r²SCAN predicts that Pt2SiGe3 [Pm] has a cell volume per atom of 17 A^3/atom.
r²SCAN gives Pt4VMnTi2 [Cmmm, orthorhombic] a cell volume per atom of 15 A^3/atom.